Q: What does BEEF-vdW on rev-vdW-DF2 geometries give for an ordered monolayer of the carboxylic acid C7H6O2 (R-COOH → RCOO* + ½ H2, R = phenyl) on bare Cu(111) surface (surface density 4.55 molecules per nm², 2 in each cell) (remark: not checked against measurements)?
A: The reaction energy per molecule (from the uncoated surface and the gas, negative if favourable) is -0.72 eV and the work function of the uncoated surface is 4.99 eV.